Computed values

| Compound | Symmetry | Functional | Remark | Net moment [μB per atom] |
|---|---|---|---|---|
| Ti₂MoB₂ | P4/mbm | DFT (r2SCAN) | - | 0.00 |
| La₂CI₂ | R-3m | r2SCAN+D4 | - | 0.00 |
| NaBi₂InO₆ | P3 | DFT (r2SCAN) | - | 0.00 |
| Zr₄N₅ | C2/m | r2SCAN+rVV10 | - | 0.00 |
| CaMgFeH₆ | F-43m | DFT-PBE | - | 0.00 |
| thallous triiodide | C2/m | DFT (r2SCAN) | - | 0.00 |
| Li2PdF | R-3m | DFT (r2SCAN) | - | 0.00 |
| HgZn | P213 | DFT (r2SCAN) | - | 0.00 |
| germanium(II) fluoride | P2₁2₁2₁ | hybrid DFT (HSE06) | - | 0.00 |
| K₂NaP | F-43m | r2SCAN+rVV10 | - | 0.00 |
| LaRe₄Ge₂ | P4₂/mnm | DFT (r2SCAN) | - | 0.00 |
| Ba₆P₂NCl₃ | C2/m | DFT (r2SCAN) | - | 0.00 |
| Ca₃Ga₂N₄ | C2/c | r2SCAN+rVV10 | - | 0.00 |
| YRuAsO | P4/nmm | DFT (r2SCAN) | - | 0.00 |
| BaSnS2 | Cc | r2SCAN+rVV10 | - | 0.00 |
| RuBr2F | Immm | r2SCAN+rVV10 | the magnetic order is undecided | 0.25 |
| SrCu₂Si₂ | I4/mmm | DFT-PBE | - | 0.00 |
| Sb₂Se₂ICl | Pmn2₁ | r2SCAN+rVV10 | - | 0.00 |
| Cs₃Cu₃Sb₂ | R-3m | r2SCAN+rVV10 | - | 0.00 |
| lithium chloride | Pm-3n | DFT (r2SCAN) | - | 0.00 |
| ZrTcSi | P-62m | DFT (r2SCAN) | - | 0.00 |
| SrNi2As2 | I4/mmm | DFT-PBEsol | - | 0.00 |
| GaBH4 | R3m | DFT (r2SCAN) | - | 0.00 |
| Sr5(PO4)3F | P63/m | DFT (r2SCAN) | - | 0.00 |
| ScTiMo₂C₄ | R-3m | DFT (r2SCAN) | - | 0.00 |
| CsLuInF7 | P4mm | DFT (r2SCAN) | - | 0.00 |
| Mg₄In₄Sn | I4/mmm | DFT (r2SCAN) | - | 0.00 |
| LiCd₃ | I4/mmm | DFT-PBEsol | - | 0.00 |
| Sc₃TlC | Pm-3m | DFT (r2SCAN) | - | 0.00 |
| Ba₂CaUO₆ | Fm-3m | DFT (r2SCAN) | - | 0.00 |
| TlSe-type thallium indium selenide | - | r2SCAN+rVV10 | - | 0.00 |
| KYNi2Te4 | P4mm | r2SCAN+rVV10 | - | 0.00 |